Simulation summary

[HSE06 on r2SCAN geometries] a-GaZnO (Ga:Zn = 2:1), Ga atom (neighbours O at 1.84, 1.89 and 1.89 Å; nearest metal Ga at 3.03 Å; 1.77 Å from the defect) with the most spin in its sphere at an O vacancy (charge +1; the missing O was bonded to 3 Ga; nearest metals Ga at 1.8 Å, Ga at 1.8 Å, Ga at 2.6 Å, Ga at 3.5 Å and Ga at 3.5 Å) (remark: not checked against measurements; a learned potential made the glass; this method's Ga and In couplings were 30 to 70% too small in two measured radicals; the isotropic part lacks core polarization; this form is never the stable one in HSE06): isotropic ⁶⁹Ga hyperfine coupling = 2442 MHz, principal ⁶⁹Ga hyperfine value (smallest in size) = 2369 MHz, principal ⁶⁹Ga hyperfine value (middle in size) = 2371 MHz, principal ⁶⁹Ga hyperfine value (largest in size) = 2586 MHz